Computed values

* Hf2Zr2TiN5 in #71: PBEsol formation enthalpy -1.9 eV atom⁻¹
* LiZn in #166: PBE+D3 formation enthalpy -0.2 eV atom⁻¹
* CuSnP2 in I-42d: PET-OMat-S (machine-learned potential) formation enthalpy 0.0 eV atom⁻¹
* B4NPAs2 in #160: r²SCAN formation enthalpy -0.1 eV atom⁻¹
* B4N3Sb in #38: vdW-DF-cx (remark: doubtful: it includes the strain energy of another functional's geometry) formation enthalpy -0.1 eV atom⁻¹
* GeBi2Te4, 2D sheet: PBEsol formation enthalpy -0.2 eV atom⁻¹
* HfZrO4 in Cmmm: vdW-DF-cx formation enthalpy -3.7 eV atom⁻¹
* Zn2SeO in P3m1: r²SCAN formation enthalpy -1.0 eV atom⁻¹
* PbSi4Ge5 in #8: PBE formation enthalpy 0.1 eV atom⁻¹
* Ga4Te2SeS in #156: LDA formation enthalpy -0.4 eV atom⁻¹
* B4Sb2AsP in P-42m: LDA (remark: doubtful: it includes the strain energy of another functional's geometry) formation enthalpy 0.2 eV atom⁻¹
* B2NP in #187: LDA (remark: doubtful: it includes the strain energy of another functional's geometry) formation enthalpy 0.1 eV atom⁻¹
* KFeMo2O8 in #164: PBE+U formation enthalpy -2.1 eV atom⁻¹
* Al5PAs4 in #8: MACE-MPA-0 (machine-learned potential) formation enthalpy -0.5 eV atom⁻¹
* HfPtSi in #62: PET-OMat-S (machine-learned potential) formation enthalpy -1.1 eV atom⁻¹
* Hg7S5Se2 in #119: PBEsol formation enthalpy -0.2 eV atom⁻¹
* Li2In2SSe3 in #5: LDA formation enthalpy -0.9 eV atom⁻¹
* Sr2NbTiO6 in #123: revTPSS (remark: doubtful: it includes the strain energy of another functional's geometry) formation enthalpy -3.1 eV atom⁻¹
* W3PtS5Se3 in #156: r²SCAN+D3(BJ) formation enthalpy -0.6 eV atom⁻¹
* TaSbO5 in Amm2: PBE (remark: doubtful: it includes the strain energy of another functional's geometry) formation enthalpy -1.8 eV atom⁻¹
* TiMoN2 in P-3m1: PBEsol formation enthalpy -1.2 eV atom⁻¹
* Sc3In2N5 in #139: revPBE (remark: doubtful: it includes the strain energy of another functional's geometry) formation enthalpy -1.0 eV atom⁻¹
* NaNbO3 in #161: PBE (remark: doubtful: it includes the strain energy of another functional's geometry) formation enthalpy -2.5 eV atom⁻¹; vs lab value: NaNbO3 (orthorhombic, Pbcm): formation enthalpy = -1287 kJ/mol (298 K)
* cubic perovskite BaRuO3: r²SCAN formation enthalpy -2.1 eV atom⁻¹